Relaxed structures from a DFT study of interstitial N at the Si core of the basal 30° Shockley partial in SiC (P63mc)

They can include metastable forms and reference structures, such as a clean host or a free molecule. Learned potentials proposed many of the starting structures, and made any amorphous part.

The defect in the perfect supercell (C448NSi448, charge +2, net moment 1 μB), relaxed in r2SCAN:
897
Lattice="18.6574 -20.1532 -1.5388 18.6574 20.1532 1.5388 0 0 12.3107" pbc="T T T"
Si 17.758 -17.618 0.005
C 17.766 -15.732 0.003
Si 15.987 -15.108 0.003
Si 21.322 -15.107 0.001
C 15.991 -13.223 0.001
C 21.322 -13.224 0.001
Si 14.214 -12.593 0
Si 19.545 -12.59 0.001
Si 24.877 -12.592 0
C 14.215 -10.7 -0.002
C 19.546 -10.699 0
C 24.876 -10.7 0
Si 10.665 -10.081 -0.003
Si 15.993 -10.075 -0.001
Si 21.323 -10.074 0
Si 26.653 -10.076 0
C 10.664 -8.19 -0.004
C 15.993 -8.188 -0.002
C 21.323 -8.188 0
C 26.653 -8.188 0.001
Si 7.126 -7.575 -0.011
Si 12.443 -7.559 -0.003
Si 17.77 -7.556 -0.001
Si 23.099 -7.556 0
Si 28.428 -7.558 0.001
C 7.13 -5.677 -0.016
C 12.441 -5.663 -0.003
C 17.769 -5.662 -0.001
C 23.099 -5.663 0
C 28.429 -5.663 0.002
Si 5.371 -5.074 -0.036
Si 10.669 -5.041 -0.005
Si 15.994 -5.039 -0.002
Si 21.322 -5.039 0
Si 26.65 -5.039 0.002
Si 31.977 -5.04 0.003
C 5.408 -3.174 -0.044
C 10.664 -3.152 -0.004
C 15.993 -3.15 -0.002
C 21.322 -3.151 -0.001
C 26.652 -3.151 0.002
C 31.98 -3.151 0.005
Si 8.896 -2.518 -0.006
Si 14.219 -2.519 -0.003
Si 19.546 -2.52 -0.001
Si 24.874 -2.52 0.001
Si 30.199 -2.519 0.003
C 3.557 -0.657 0.001
C 8.885 -0.625 -0.003
C 14.215 -0.625 -0.003
C 19.545 -0.625 -0.001
C 24.875 -0.626 0
C 30.204 -0.625 0.003
C 35.531 -0.621 0.006
Si 21.322 -0.003 -0.001
Si 26.65 -0.002 0.001
Si 31.975 0.003 0.004
Si 20.43 -17.622 1.544
C 15.102 -15.736 1.542
C 20.434 -15.735 1.539
Si 18.654 -15.106 1.542
C 13.326 -13.226 1.539
C 18.657 -13.223 1.54
C 23.988 -13.225 1.539
Si 16.879 -12.591 1.54
Si 22.211 -12.59 1.54
C 11.55 -10.702 1.536
C 16.881 -10.699 1.538
C 22.211 -10.699 1.539
Si 13.328 -10.077 1.537
Si 18.658 -10.074 1.539
Si 23.988 -10.075 1.539
C 7.999 -8.193 1.534
C 13.328 -8.188 1.536
C 18.658 -8.187 1.538
C 23.988 -8.188 1.539
C 29.318 -8.188 1.54
Si 9.78 -7.561 1.534
Si 15.106 -7.557 1.537
Si 20.435 -7.556 1.539
Si 25.764 -7.557 1.54
C 9.775 -5.664 1.534
C 15.104 -5.662 1.537
C 20.434 -5.662 1.538
C 25.764 -5.663 1.54
C 31.094 -5.663 1.542
Si 8.005 -5.043 1.531
Si 13.331 -5.039 1.536
Si 18.658 -5.038 1.538
Si 23.987 -5.039 1.539
Si 29.314 -5.039 1.541
C 7.991 -3.151 1.534
C 13.328 -3.151 1.536
C 18.658 -3.15 1.538
C 23.987 -3.151 1.539
C 29.316 -3.151 1.542
Si 6.229 -2.504 1.528
Si 11.556 -2.519 1.535
Si 16.882 -2.519 1.537
Si 22.21 -2.52 1.538
Si 27.537 -2.52 1.541
Si 32.855 -2.516 1.544
C 6.217 -0.618 1.54
C 11.55 -0.625 1.536
C 16.88 -0.625 1.537
C 22.21 -0.626 1.538
C 27.54 -0.625 1.54
C 32.867 -0.623 1.544
Si 2.659 -0.002 1.549
Si 8.007 0.006 1.536
Si 13.331 0 1.536
Si 18.658 -0.003 1.537
Si 23.986 -0.003 1.539
Si 29.313 0 1.541
Si 34.634 0.01 1.547
C 2.665 1.877 1.54
C 7.997 1.89 1.538
C 13.327 1.888 1.537
C 18.657 1.887 1.537
C 23.987 1.886 1.538
C 29.317 1.888 1.541
C 34.646 1.893 1.544
Si 4.444 2.527 1.539
Si 9.778 2.523 1.537
Si 15.105 2.518 1.537
Si 20.434 2.515 1.537
Si 25.763 2.516 1.539
Si 31.09 2.521 1.542
C 4.44 4.415 1.539
C 9.773 4.415 1.538
C 15.103 4.413 1.537
C 20.434 4.411 1.537
C 25.765 4.411 1.538
C 31.095 4.414 1.541
Si 7.999 5.043 1.538
Si 13.327 5.037 1.538
Si 18.656 5.031 1.537
Si 23.988 5.03 1.537
Si 29.317 5.037 1.539
C 7.996 6.928 1.538
C 13.326 6.926 1.538
C 18.656 6.923 1.537
C 23.989 6.922 1.535
C 29.319 6.925 1.538
Si 16.877 7.549 1.537
Si 22.212 7.544 1.535
Si 11.549 7.558 1.538
Si 27.543 7.552 1.536
C 16.876 9.446 1.538
C 22.213 9.444 1.533
C 27.543 9.449 1.534
C 11.549 9.452 1.539
Si 13.324 10.074 1.539
Si 18.65 10.053 1.535
Si 23.995 10.05 1.528
C 18.647 11.947 1.535
C 24.001 11.944 1.52
C 13.326 11.964 1.54
Si 20.42 12.525 1.503
Si 15.098 12.592 1.539
C 20.416 14.428 1.472
C 15.102 14.49 1.542
Si 18.648 15.098 1.544
Si 16.859 17.641 1.546
Si 18.624 -20.109 1.575
C 18.649 -18.243 1.551
C 0.844 -0.564 1.554
C 18.691 17.006 1.576
C 21.565 16.639 2.662
Si 21.36 14.795 3.006
Si 17.757 -17.615 3.091
C 17.766 -15.73 3.083
Si 15.987 -15.107 3.081
Si 21.322 -15.106 3.08
C 15.991 -13.223 3.079
C 21.322 -13.223 3.079
Si 14.214 -12.593 3.078
Si 19.545 -12.589 3.079
Si 24.877 -12.592 3.078
C 14.215 -10.7 3.076
C 19.546 -10.698 3.078
C 24.876 -10.7 3.078
Si 10.664 -10.08 3.075
Si 15.993 -10.075 3.077
Si 21.323 -10.074 3.078
Si 26.653 -10.076 3.078
C 10.663 -8.189 3.074
C 15.993 -8.187 3.076
C 21.323 -8.187 3.078
C 26.653 -8.188 3.078
Si 7.116 -7.566 3.073
Si 12.442 -7.558 3.075
Si 17.77 -7.556 3.077
Si 23.099 -7.556 3.078
Si 28.428 -7.557 3.079
C 7.105 -5.661 3.07
C 12.439 -5.663 3.074
C 17.769 -5.662 3.076
C 23.099 -5.663 3.078
C 28.429 -5.663 3.08
Si 5.333 -5.055 3.077
Si 10.667 -5.04 3.073
Si 15.994 -5.039 3.076
Si 21.323 -5.039 3.077
Si 26.651 -5.039 3.079
Si 31.976 -5.039 3.082
C 10.661 -3.151 3.072
C 15.993 -3.15 3.075
C 21.322 -3.151 3.077
C 26.652 -3.151 3.079
C 5.285 -3.147 3.053
C 31.979 -3.15 3.084
Si 8.892 -2.517 3.07
Si 14.219 -2.519 3.074
Si 19.546 -2.52 3.076
Si 24.874 -2.52 3.078
Si 30.198 -2.518 3.082
C 3.566 -0.562 3.12
C 8.885 -0.624 3.074
C 14.216 -0.625 3.075
C 19.545 -0.625 3.076
C 24.875 -0.626 3.078
C 30.203 -0.624 3.081
C 35.521 -0.617 3.093
Si 5.358 0.037 3.085
Si 10.668 0.002 3.075
Si 15.994 -0.002 3.075
Si 21.322 -0.003 3.077
Si 26.65 -0.002 3.079
Si 31.974 0.003 3.084
C 5.335 1.906 3.079
C 10.662 1.889 3.076
C 15.992 1.887 3.076
C 21.322 1.886 3.076
C 26.652 1.887 3.078
C 31.981 1.89 3.082
Si 7.117 2.533 3.077
Si 12.441 2.52 3.076
Si 17.769 2.516 3.076
Si 23.099 2.515 3.077
Si 28.427 2.518 3.079
Si 33.753 2.526 3.084
C 7.109 4.42 3.077
C 12.438 4.414 3.076
C 17.768 4.412 3.076
C 23.099 4.411 3.076
C 28.43 4.413 3.078
Si 5.332 5.045 3.078
Si 10.663 5.04 3.077
Si 15.991 5.034 3.076
Si 21.322 5.03 3.075
Si 26.653 5.033 3.077
Si 31.981 5.041 3.079
C 10.661 6.927 3.077
C 15.991 6.924 3.077
C 21.322 6.922 3.075
C 26.654 6.923 3.075
Si 19.545 7.547 3.075
Si 24.879 7.547 3.074
Si 8.885 7.56 3.078
Si 14.213 7.555 3.077
Si 30.207 7.557 3.076
C 19.545 9.447 3.075
C 24.879 9.444 3.073
C 8.884 9.453 3.078
C 14.214 9.451 3.078
Si 10.66 10.076 3.078
Si 15.988 10.069 3.077
Si 21.323 10.053 3.073
Si 26.658 10.067 3.074
C 15.991 11.963 3.078
C 21.327 11.962 3.066
Si 23.135 12.526 3.067
Si 12.435 12.594 3.079
Si 17.762 12.583 3.077
C 23.162 14.43 3.054
C 17.768 14.487 3.077
Si 15.98 15.111 3.081
C 15.985 17.005 3.088
Si 19.295 17.765 3.162
Si 3.608 -2.386 3.32
N 21.039 17.381 3.555
Si 18.643 -20.139 4.634
C 18.653 -18.257 4.625
Si 20.426 -17.614 4.628
C 15.101 -15.736 4.62
C 20.431 -15.729 4.621
Si 18.654 -15.103 4.622
C 13.326 -13.225 4.617
C 18.656 -13.221 4.619
C 23.988 -13.224 4.617
Si 16.879 -12.59 4.618
Si 22.211 -12.59 4.618
C 11.551 -10.701 4.613
C 16.88 -10.698 4.616
C 22.211 -10.699 4.617
Si 13.328 -10.077 4.614
Si 18.657 -10.073 4.617
Si 23.988 -10.075 4.617
C 7.998 -8.19 4.611
C 13.328 -8.188 4.614
C 18.658 -8.187 4.616
C 23.988 -8.188 4.617
C 29.318 -8.188 4.618
Si 9.779 -7.56 4.612
Si 15.106 -7.557 4.614
Si 20.435 -7.556 4.616
Si 25.764 -7.557 4.617
C 9.773 -5.663 4.61
C 15.105 -5.662 4.614
C 20.434 -5.662 4.616
C 25.764 -5.663 4.618
C 31.094 -5.663 4.62
Si 8.002 -5.043 4.61
Si 13.331 -5.039 4.613
Si 18.659 -5.038 4.615
Si 23.987 -5.039 4.617
Si 29.314 -5.039 4.619
C 7.991 -3.152 4.604
C 13.328 -3.15 4.612
C 18.658 -3.15 4.615
C 23.987 -3.151 4.617
C 29.316 -3.15 4.621
Si 6.23 -2.512 4.619
Si 11.556 -2.518 4.611
Si 16.883 -2.519 4.614
Si 22.21 -2.52 4.616
Si 27.537 -2.52 4.619
Si 32.848 -2.516 4.631
C 0.882 -0.609 4.628
C 6.221 -0.621 4.617
C 11.551 -0.624 4.613
C 16.881 -0.625 4.614
C 22.21 -0.626 4.616
C 27.539 -0.625 4.618
C 32.863 -0.622 4.625
Si 8.007 0.006 4.615
Si 13.331 0 4.614
Si 18.658 -0.003 4.615
Si 23.986 -0.003 4.616
Si 29.313 0 4.62
Si 34.63 0.011 4.632
C 2.66 1.911 4.628
C 7.997 1.891 4.615
C 13.327 1.888 4.614
C 18.657 1.887 4.615
C 23.987 1.886 4.616
C 29.317 1.888 4.619
C 34.644 1.895 4.624
Si 4.445 2.536 4.622
Si 9.778 2.523 4.615
Si 15.105 2.518 4.615
Si 20.434 2.515 4.615
Si 25.763 2.516 4.617
Si 31.09 2.521 4.62
C 4.442 4.421 4.618
C 9.773 4.415 4.616
C 15.103 4.413 4.615
C 20.433 4.411 4.614
C 25.765 4.412 4.616
C 31.095 4.415 4.619
Si 7.999 5.044 4.617
Si 13.327 5.037 4.615
Si 18.656 5.032 4.615
Si 23.988 5.031 4.615
Si 29.317 5.037 4.617
C 7.996 6.929 4.617
C 13.326 6.926 4.616
C 18.656 6.924 4.614
C 23.988 6.922 4.614
C 29.319 6.926 4.615
Si 22.211 7.546 4.614
Si 11.549 7.558 4.616
Si 16.879 7.552 4.615
Si 27.543 7.553 4.614
C 22.212 9.446 4.612
C 27.543 9.449 4.613
C 11.549 9.452 4.617
C 16.879 9.45 4.615
Si 13.324 10.074 4.617
Si 18.654 10.063 4.615
Si 23.994 10.053 4.615
C 23.996 11.947 4.617
C 13.326 11.965 4.618
C 18.655 11.961 4.615
Si 15.098 12.592 4.618
Si 20.427 12.566 4.621
C 15.102 14.491 4.62
C 20.443 14.496 4.592
Si 18.643 15.108 4.612
Si 2.65 0.045 4.656
C 18.594 17.008 4.674
Si 16.814 17.644 4.653
Si 7.113 -7.564 6.149
C 7.109 -5.664 6.147
Si 5.338 -5.045 6.149
Si 10.667 -5.04 6.149
C 10.662 -3.151 6.147
C 5.329 -3.149 6.149
Si 8.893 -2.517 6.147
C 21.324 11.96 6.15
C 23.099 14.486 6.146
Si 17.761 -17.623 6.163
C 17.767 -15.734 6.16
Si 15.988 -15.109 6.159
Si 21.322 -15.106 6.159
C 15.991 -13.224 6.157
C 21.322 -13.223 6.157
Si 14.214 -12.593 6.155
Si 19.545 -12.589 6.157
Si 24.877 -12.592 6.156
C 14.216 -10.7 6.153
C 19.546 -10.698 6.156
C 24.876 -10.7 6.156
Si 10.665 -10.08 6.152
Si 15.993 -10.075 6.154
Si 21.323 -10.074 6.156
Si 26.653 -10.076 6.156
C 10.663 -8.19 6.15
C 15.993 -8.187 6.154
C 21.323 -8.187 6.155
C 26.653 -8.188 6.156
Si 12.443 -7.558 6.152
Si 17.77 -7.556 6.154
Si 23.099 -7.556 6.156
Si 28.428 -7.557 6.157
C 12.44 -5.663 6.151
C 17.77 -5.662 6.154
C 23.099 -5.663 6.156
C 28.43 -5.663 6.158
Si 15.995 -5.039 6.153
Si 21.323 -5.039 6.155
Si 26.651 -5.039 6.157
Si 31.977 -5.04 6.16
C 15.993 -3.15 6.152
C 21.322 -3.151 6.155
C 26.652 -3.151 6.158
C 31.974 -3.151 6.167
Si 3.559 -2.508 6.2
Si 14.22 -2.519 6.151
Si 19.546 -2.52 6.154
Si 24.874 -2.52 6.156
Si 30.196 -2.519 6.162
C 3.552 -0.617 6.169
C 8.887 -0.624 6.151
C 14.216 -0.625 6.152
C 19.545 -0.625 6.154
C 24.875 -0.626 6.156
C 30.202 -0.624 6.16
C 35.531 -0.621 6.165
Si 5.336 0.012 6.16
Si 10.668 0.002 6.152
Si 15.994 -0.001 6.153
Si 21.322 -0.003 6.154
Si 26.65 -0.002 6.157
Si 31.973 0.003 6.163
C 5.33 1.893 6.156
C 10.662 1.889 6.154
C 15.992 1.887 6.154
C 21.322 1.886 6.154
C 26.652 1.887 6.156
C 31.98 1.89 6.16
Si 7.112 2.526 6.155
Si 12.441 2.52 6.154
Si 17.769 2.516 6.154
Si 23.098 2.515 6.154
Si 28.427 2.518 6.157
Si 33.752 2.527 6.163
C 7.107 4.417 6.155
C 12.438 4.414 6.154
C 17.768 4.412 6.154
C 23.099 4.411 6.154
C 28.43 4.413 6.156
Si 5.332 5.046 6.157
Si 10.663 5.04 6.155
Si 15.992 5.035 6.154
Si 21.322 5.031 6.153
Si 26.653 5.033 6.155
Si 31.98 5.041 6.157
C 10.661 6.927 6.155
C 15.991 6.925 6.154
C 21.322 6.923 6.152
C 26.654 6.923 6.153
Si 19.545 7.549 6.153
Si 24.879 7.547 6.154
Si 8.885 7.56 6.156
Si 14.214 7.555 6.155
Si 30.207 7.557 6.154
C 19.546 9.449 6.153
C 24.88 9.444 6.153
C 8.884 9.453 6.156
C 14.214 9.452 6.155
Si 10.66 10.076 6.156
Si 15.989 10.071 6.155
Si 21.323 10.061 6.152
Si 26.658 10.069 6.151
C 15.991 11.964 6.156
Si 12.435 12.595 6.157
Si 17.763 12.589 6.157
Si 23.103 12.581 6.151
C 17.771 14.491 6.154
Si 15.981 15.11 6.162
Si 21.331 15.107 6.152
C 15.966 17.001 6.182
C 21.304 17.007 6.221
Si 19.516 17.655 6.2
Si 18.647 -20.143 7.699
C 18.654 -18.26 7.701
Si 20.43 -17.624 7.699
C 15.101 -15.737 7.697
C 20.433 -15.736 7.698
Si 18.655 -15.106 7.697
C 13.326 -13.226 7.694
C 18.657 -13.223 7.696
C 23.988 -13.225 7.695
Si 16.879 -12.591 7.695
Si 22.212 -12.59 7.696
C 11.551 -10.702 7.691
C 16.881 -10.699 7.694
C 22.211 -10.699 7.695
Si 13.329 -10.077 7.692
Si 18.658 -10.074 7.694
Si 23.988 -10.075 7.695
C 7.999 -8.192 7.686
C 13.329 -8.189 7.691
C 18.658 -8.187 7.694
C 23.988 -8.188 7.695
C 29.318 -8.189 7.695
Si 9.779 -7.561 7.688
Si 15.107 -7.557 7.692
Si 20.435 -7.556 7.694
Si 25.764 -7.557 7.695
C 9.777 -5.665 7.687
C 15.105 -5.663 7.691
C 20.434 -5.662 7.694
C 25.764 -5.663 7.696
C 31.094 -5.664 7.698
Si 8.006 -5.043 7.684
Si 13.332 -5.039 7.689
Si 18.658 -5.039 7.693
Si 23.987 -5.039 7.695
Si 29.314 -5.04 7.698
C 8.004 -3.152 7.684
C 13.33 -3.151 7.689
C 18.657 -3.15 7.693
C 23.987 -3.151 7.695
C 29.315 -3.151 7.7
Si 6.237 -2.516 7.681
Si 11.559 -2.518 7.686
Si 16.882 -2.519 7.692
Si 22.21 -2.52 7.694
Si 27.537 -2.52 7.697
Si 32.861 -2.517 7.703
C 0.886 -0.621 7.704
C 6.222 -0.624 7.692
C 11.552 -0.624 7.69
C 16.88 -0.625 7.692
C 22.21 -0.626 7.693
C 27.539 -0.625 7.696
C 32.868 -0.623 7.7
Si 2.659 0.015 7.704
Si 8.005 0.005 7.691
Si 13.331 0 7.691
Si 18.658 -0.003 7.693
Si 23.986 -0.003 7.694
Si 29.312 0 7.698
Si 34.638 0.006 7.703
C 2.663 1.895 7.7
C 7.997 1.889 7.693
C 13.327 1.888 7.692
C 18.657 1.887 7.692
C 23.987 1.886 7.694
C 29.316 1.888 7.697
C 34.645 1.892 7.701
Si 4.443 2.529 7.696
Si 9.777 2.523 7.692
Si 15.105 2.518 7.692
Si 20.434 2.515 7.693
Si 25.763 2.516 7.694
Si 31.09 2.521 7.698
C 4.441 4.417 7.695
C 9.773 4.415 7.693
C 15.103 4.413 7.692
C 20.433 4.411 7.692
C 25.764 4.411 7.693
C 31.094 4.415 7.696
Si 7.998 5.042 7.694
Si 13.327 5.037 7.693
Si 18.657 5.033 7.692
Si 23.987 5.031 7.692
Si 29.317 5.037 7.695
C 7.996 6.928 7.694
C 13.326 6.926 7.693
C 18.657 6.924 7.692
C 23.988 6.922 7.691
C 29.319 6.926 7.693
Si 22.212 7.548 7.69
Si 11.549 7.558 7.694
Si 16.879 7.553 7.693
Si 27.543 7.553 7.692
C 22.213 9.447 7.688
C 27.544 9.45 7.689
C 11.549 9.452 7.694
C 16.88 9.451 7.693
Si 13.324 10.074 7.694
Si 18.655 10.068 7.693
Si 23.991 10.065 7.689
C 13.325 11.964 7.695
C 18.656 11.963 7.692
C 23.99 11.96 7.686
Si 15.098 12.592 7.696
Si 20.431 12.586 7.688
C 15.102 14.489 7.699
C 20.432 14.488 7.677
Si 18.651 15.111 7.697
C 18.643 17.004 7.718
Si 16.861 17.639 7.713
Si 17.759 -17.619 9.233
C 17.766 -15.732 9.235
Si 15.987 -15.108 9.235
Si 21.323 -15.108 9.235
C 15.991 -13.224 9.234
C 21.323 -13.225 9.235
Si 14.214 -12.593 9.233
Si 19.545 -12.59 9.234
Si 24.877 -12.592 9.234
C 14.215 -10.7 9.231
C 19.546 -10.699 9.233
C 24.876 -10.7 9.234
Si 10.665 -10.081 9.229
Si 15.993 -10.075 9.232
Si 21.323 -10.074 9.233
Si 26.653 -10.076 9.233
C 10.665 -8.191 9.227
C 15.993 -8.188 9.231
C 21.323 -8.187 9.233
C 26.653 -8.188 9.234
Si 7.115 -7.566 9.224
Si 12.444 -7.559 9.229
Si 17.77 -7.556 9.232
Si 23.099 -7.556 9.233
Si 28.428 -7.558 9.234
C 7.114 -5.667 9.223
C 12.443 -5.664 9.228
C 17.769 -5.662 9.232
C 23.099 -5.663 9.233
C 28.429 -5.663 9.236
Si 5.344 -5.048 9.214
Si 10.673 -5.042 9.225
Si 15.994 -5.039 9.231
Si 21.322 -5.039 9.233
Si 26.65 -5.039 9.235
Si 31.978 -5.04 9.237
C 5.341 -3.153 9.216
C 10.672 -3.152 9.224
C 15.993 -3.151 9.23
C 21.322 -3.151 9.232
C 26.651 -3.151 9.235
C 31.982 -3.151 9.241
Si 3.569 -2.513 9.185
Si 8.908 -2.517 9.216
Si 14.219 -2.519 9.229
Si 19.546 -2.52 9.232
Si 24.873 -2.52 9.234
Si 30.2 -2.519 9.238
C 3.555 -0.625 9.235
C 8.889 -0.624 9.228
C 14.215 -0.625 9.23
C 19.545 -0.625 9.232
C 24.875 -0.626 9.233
C 30.204 -0.625 9.237
C 35.535 -0.623 9.241
Si 5.338 0.008 9.229
Si 10.669 0.002 9.229
Si 15.994 -0.002 9.231
Si 21.322 -0.003 9.232
Si 26.65 -0.002 9.234
Si 31.975 0.002 9.238
C 5.331 1.89 9.233
C 10.662 1.889 9.231
C 15.992 1.887 9.231
C 21.322 1.886 9.232
C 26.652 1.887 9.234
C 31.981 1.889 9.237
Si 7.112 2.525 9.231
Si 12.441 2.52 9.231
Si 17.769 2.516 9.231
Si 23.098 2.515 9.232
Si 28.427 2.518 9.235
Si 33.753 2.525 9.237
C 7.107 4.415 9.232
C 12.438 4.414 9.232
C 17.768 4.412 9.231
C 23.099 4.41 9.231
C 28.43 4.413 9.233
Si 5.332 5.044 9.233
Si 10.663 5.039 9.232
Si 15.992 5.035 9.231
Si 21.322 5.03 9.23
Si 26.653 5.033 9.232
Si 31.981 5.04 9.235
C 10.661 6.927 9.233
C 15.991 6.925 9.231
C 21.322 6.922 9.229
C 26.654 6.924 9.23
Si 19.545 7.55 9.23
Si 24.878 7.549 9.229
Si 8.885 7.559 9.233
Si 14.214 7.555 9.232
Si 30.207 7.557 9.232
C 19.546 9.449 9.23
C 24.879 9.447 9.226
C 8.884 9.453 9.233
C 14.214 9.451 9.233
Si 10.66 10.076 9.233
Si 15.989 10.071 9.232
Si 21.323 10.063 9.226
Si 26.658 10.069 9.227
C 15.991 11.963 9.233
C 21.325 11.958 9.222
Si 12.434 12.594 9.235
Si 17.763 12.59 9.232
Si 23.102 12.585 9.223
C 17.767 14.49 9.235
C 23.1 14.487 9.221
Si 15.985 15.112 9.238
Si 21.324 15.102 9.217
C 15.986 17.003 9.247
C 21.313 16.995 9.234
Si 19.535 17.64 9.249
Si 6.278 -2.515 10.724
C 20.431 14.476 10.747
Si 18.631 -20.116 10.761
C 18.651 -18.247 10.773
Si 20.431 -17.625 10.774
C 15.102 -15.736 10.774
C 20.434 -15.737 10.775
Si 18.655 -15.107 10.774
C 13.326 -13.226 10.772
C 18.657 -13.224 10.773
C 23.988 -13.226 10.773
Si 16.879 -12.591 10.773
Si 22.211 -12.591 10.773
C 11.551 -10.702 10.769
C 16.881 -10.699 10.771
C 22.211 -10.699 10.772
Si 13.328 -10.077 10.77
Si 18.658 -10.074 10.772
Si 23.988 -10.075 10.772
C 8.003 -8.196 10.761
C 13.328 -8.189 10.769
C 18.658 -8.187 10.771
C 23.988 -8.188 10.772
C 29.318 -8.189 10.773
Si 9.783 -7.564 10.765
Si 15.106 -7.557 10.77
Si 20.435 -7.556 10.772
Si 25.764 -7.557 10.773
C 9.784 -5.667 10.763
C 15.105 -5.663 10.77
C 20.434 -5.662 10.771
C 25.764 -5.663 10.773
C 31.094 -5.663 10.775
Si 8.018 -5.048 10.755
Si 13.331 -5.04 10.768
Si 18.658 -5.039 10.771
Si 23.986 -5.039 10.773
Si 29.314 -5.04 10.775
C 8.026 -3.157 10.754
C 13.329 -3.151 10.769
C 18.657 -3.15 10.771
C 23.987 -3.151 10.772
C 29.316 -3.151 10.776
Si 11.557 -2.519 10.767
Si 16.882 -2.52 10.77
Si 22.21 -2.52 10.771
Si 27.537 -2.52 10.774
Si 32.864 -2.517 10.779
C 0.886 -0.617 10.783
C 6.226 -0.626 10.767
C 11.551 -0.625 10.768
C 16.88 -0.625 10.77
C 22.21 -0.626 10.771
C 27.54 -0.625 10.773
C 32.868 -0.624 10.777
Si 2.659 0.011 10.767
Si 8.009 0.006 10.767
Si 13.331 0 10.769
Si 18.658 -0.003 10.77
Si 23.986 -0.003 10.772
Si 29.313 0 10.774
Si 34.636 0.007 10.774
C 2.666 1.888 10.777
C 7.997 1.889 10.77
C 13.327 1.888 10.77
C 18.657 1.887 10.77
C 23.987 1.886 10.771
C 29.317 1.888 10.774
C 34.646 1.891 10.777
Si 4.444 2.527 10.77
Si 9.778 2.523 10.77
Si 15.105 2.518 10.77
Si 20.434 2.515 10.77
Si 25.763 2.516 10.772
Si 31.09 2.521 10.775
C 4.442 4.415 10.772
C 9.773 4.415 10.771
C 15.103 4.413 10.77
C 20.433 4.411 10.769
C 25.765 4.411 10.771
C 31.094 4.414 10.774
Si 7.998 5.041 10.771
Si 13.327 5.037 10.771
Si 18.656 5.032 10.769
Si 23.988 5.03 10.769
Si 29.317 5.037 10.772
C 7.996 6.927 10.772
C 13.326 6.926 10.771
C 18.656 6.923 10.769
C 23.989 6.921 10.767
C 29.319 6.925 10.77
Si 22.213 7.545 10.766
Si 11.549 7.558 10.771
Si 16.879 7.552 10.77
Si 27.543 7.552 10.768
C 16.879 9.449 10.771
C 22.215 9.443 10.762
C 27.544 9.448 10.766
C 11.549 9.452 10.772
Si 13.324 10.074 10.772
Si 18.654 10.065 10.768
Si 23.992 10.062 10.763
C 13.325 11.964 10.773
C 18.655 11.96 10.769
C 23.993 11.957 10.76
Si 15.098 12.592 10.772
Si 20.43 12.576 10.755
C 15.103 14.489 10.776
Si 18.653 15.109 10.771
C 18.656 17.002 10.791
Si 16.872 17.638 10.781
Si 3.709 -2.501 12.061
C 21.319 16.979 12.241
Si 5.347 0.01 12.309
Si 10.668 0.002 12.308
Si 15.994 -0.002 12.309
C 5.329 1.887 12.31
C 10.662 1.888 12.309
C 15.992 1.887 12.309
C 21.322 1.886 12.309
C 26.652 1.887 12.311
C 31.981 1.889 12.314
Si 7.113 2.524 12.309
Si 12.441 2.52 12.309
Si 17.769 2.516 12.309
Si 23.099 2.515 12.31
Si 28.427 2.518 12.312
Si 33.753 2.526 12.314
C 7.106 4.414 12.31
C 12.438 4.414 12.309
C 17.768 4.412 12.309
C 23.099 4.41 12.309
C 28.43 4.412 12.311
Si 5.332 5.043 12.31
Si 10.663 5.04 12.31
Si 15.991 5.034 12.309
Si 21.322 5.03 12.308
Si 26.653 5.033 12.31
Si 31.981 5.04 12.312
C 10.661 6.927 12.31
C 15.991 6.924 12.309
C 21.323 6.922 12.306
C 26.655 6.923 12.308
Si 19.544 7.546 12.307
Si 24.879 7.546 12.305
Si 8.885 7.56 12.31
Si 14.214 7.555 12.31
Si 30.207 7.556 12.309
C 19.545 9.445 12.307
C 24.881 9.443 12.301
C 8.884 9.453 12.311
C 14.214 9.451 12.31
Si 21.325 10.05 12.299
Si 10.66 10.076 12.311
Si 15.988 10.07 12.309
Si 26.659 10.066 12.303
C 21.329 11.943 12.29
C 15.99 11.963 12.311
Si 12.434 12.594 12.312
Si 17.762 12.587 12.306
Si 23.107 12.572 12.295
C 17.77 14.492 12.314
C 23.106 14.477 12.294
Si 15.985 15.11 12.314
Si 21.331 15.078 12.263
C 15.996 17.001 12.322
Si 19.546 17.65 12.315
